DFT results

| formula | case | method | remark | mean initial-state O 1s binding-energy shift (relative to the mean line inside the amorphous ZrO2) [eV] | lowest initial-state O 1s binding-energy shift (relative to the mean line inside the amorphous ZrO2) [eV] | highest initial-state O 1s binding-energy shift (relative to the mean line inside the amorphous ZrO2) [eV] |
|---|---|---|---|---|---|---|
| ZrO₂ on SiO₂ (both amorphous) | model's 56 O atoms bonded to two Si in the amorphous SiO2 in a stack | PBEsol on HSE06 geometries | atoms' shifts narrowly missed their lab check; one small model of the interface; includes this model's interface dipole | 0.09 | -0.28 | 0.55 |